Calculated properties

Crystal & Space group & System & Theory & Result \\
\hline
monoclinic GeB4O8 & C2, monoclinic & - & DD-r2SCANH with spin-orbit coupling & excess of the least direct gap over the band gap by DD-r2SCANH 0.00 eV \\
orthorhombic CsMgAlF6 & Imma, orthorhombic & - & r2SCAN & energy of formation -3.76 eV per atom \\
tetragonal Cs8ZnIn10 & P4/nnc, tetragonal & - & r2SCAN & volume 46.8 Å³ per atom \\
orthorhombic HfSnO4 & Cmmm, orthorhombic & temperature: 300 & Boltzmann equation in r2SCAN & mean lattice thermal conductivity in r2SCAN at 300 K 32.9 W/(m K); lattice thermal conductivity in its worst direction at 300 K by the Boltzmann equation in r2SCAN 25.29 W/(m K); ratio of the best direction's lattice thermal conductivity to the worst's at 300 K by the Boltzmann equation in r2SCAN 1.84; mean width of the phonons, as a share of their frequency, at 300 K by the Boltzmann equation in r2SCAN 1.04 %; share of the lattice thermal conductivity that is tunnelling between modes at 300 K by the Boltzmann equation in r2SCAN 0.95 % \\
cubic NbW3 & Pm-3n, cubic & - & r2SCAN & volume 16.7 Å³ per atom \\
monoclinic Sb3O5F4 & C2/c, monoclinic & - & r2SCAN+rVV10 & volume 13.3 Å³ per atom \\
Ba3PbTe4 & Cmcm & - & r2SCAN+rVV10 & volume 41.0 Å³ per atom \\
orthorhombic Re2IrB6 & Pmmn, orthorhombic & - & r2SCAN & net moment 0.00 μB per atom \\